K2Ga2Sb2O7 (space group P-3m1) by DFT-HSE06 => calculated smallest valence-to-conduction band separation at the same k-point 4.69 eV